First-principles data

compound	system	functional	remark	net spin on the atom (in its Voronoi cell) [electrons]	net s spin on the atom (in its PAW sphere) [electrons]	net p spin on the atom (in its PAW sphere) [electrons]	net d spin on the atom (in its PAW sphere) [electrons]
α-gallium mononitride	(V_{N} + H_{i}) complex, charge +1, spin 1/2, about Cs symmetry, nucleus: Ga with 4 N at 1.94 to 1.95 Å, 3.12 Å from the atom with the most spin, mean of 2 alike	HSE	this charge is never the stable one	0.007	0.003	0.004	0.001